Simulation summary

r²SCAN gives neutral $\mathrm{V_{W}}$ in Ti3 W1 (#63) (32 atoms/cell) (remark: doubtful: a label or description may not fit the structure that was computed) a mean outward NN displacement Δr around the defect of -0.042 Å.